{"compound": "monoclinic BiAsSe₃", "space_group": "P2₁/m, #11", "method": "r²SCAN", "hole conductivity effective mass (directional harmonic mean) [m0]": 0.445}
{"compound": "Pb3ZnSTe3", "space_group": "R3m", "method": "LDA", "hole conductivity effective mass (directional harmonic mean) [m0]": 0.663}
{"compound": "rhombohedral OsKF₆", "space_group": "R3̄, #148", "method": "vdW-DF-cx", "remark": "doubtful", "hole conductivity effective mass (directional harmonic mean) [m0]": 6.830}
{"compound": "rhombohedral SnMg₄Se₅", "space_group": "R3̄m, #166", "method": "r²SCAN", "hole conductivity effective mass (directional harmonic mean) [m0]": 0.679}
{"compound": "W3MoS8", "space_group": "Imm2", "system": "at 4 GPa", "method": "LDA", "hole conductivity effective mass (directional harmonic mean) [m0]": 0.530}
{"compound": "monoclinic ordered Sr₀.₂Ca₀.₈O", "space_group": "C2/m, #12", "method": "GGA-PBEsol", "hole conductivity effective mass (directional harmonic mean) [m0]": 0.817}
{"compound": "rhombohedral ZnSe", "space_group": "R3m, #160", "method": "GGA-PBEsol", "hole conductivity effective mass (directional harmonic mean) [m0]": 0.254, "measured": "ZnSe (F-43m): hole mass = 0.6 m_e (density-of-states)"}
{"compound": "trigonal ScBN₂", "space_group": "P3m1, #156", "method": "PBEsol+SOC", "hole conductivity effective mass (directional harmonic mean) [m0]": 0.973}
{"compound": "C16H30Si2", "space_group": "P-1", "method": "r2SCAN+D4", "hole conductivity effective mass (directional harmonic mean) [m0]": 3.053}
{"compound": "monoclinic HfPbSiO₅", "space_group": "C2/c, #15", "system": "-0.75% (100) biaxial strain", "method": "GGA-PBEsol", "hole conductivity effective mass (directional harmonic mean) [m0]": 1.108, "E(ε) − E(0) [meV/atom]": 1.710, "⟨σ∥⟩ (tension positive) [GPa]": -2.400}
{"compound": "cubic Ti₂PbSiO₆", "space_group": "Fm3̄m, #225", "system": "at p = 8 GPa", "method": "r²SCAN", "hole conductivity effective mass (directional harmonic mean) [m0]": 0.397}
{"compound": "monoclinic Al₂GaIn₃As₅P", "space_group": "Cm, #8", "method": "PBEsol+D3(BJ)", "hole conductivity effective mass (directional harmonic mean) [m0]": 0.102}
{"compound": "rhombohedral CBrAs", "space_group": "R3m, #160", "system": "-1% (0001) biaxial strain", "method": "rVV10", "hole conductivity effective mass (directional harmonic mean) [m0]": 0.877, "E(ε) − E(0) [meV/atom]": 0.406, "⟨σ∥⟩ (tension positive) [GPa]": -0.236}
{"compound": "tetragonal CdBa₂H₆", "space_group": "I4/mmm, #139", "method": "r²SCAN", "remark": "doubtful", "hole conductivity effective mass (directional harmonic mean) [m0]": 0.478}
{"compound": "Tl3MnCl5", "space_group": "I4/mcm", "method": "r²SCAN", "remark": "doubtful", "hole conductivity effective mass (directional harmonic mean) [m0]": 1.698}
{"compound": "beta-cristobalite SiO₂", "space_group": "I4̄2d, #122", "system": "+2.25% shear deformation between [100] and [001]", "method": "r²SCAN", "remark": "doubtful", "hole conductivity effective mass (directional harmonic mean) [m0]": 3.168}